| formula | system | method | remark | reaction energy per molecule relative to the uncoated surface and gas-phase molecules (negative = favorable) [eV] | substrate work function before coating [eV] |
|---|---|---|---|---|---|
| bare Cu(100) | ordered monolayer of the amine C8H19N (R-NH2 → RNH2*, R = octyl), 5.26 molecules per nm², 2 per cell | r2SCAN+rVV10 on rev-vdW-DF2 geometries | not checked against measurements | -1.33 | 4.66 |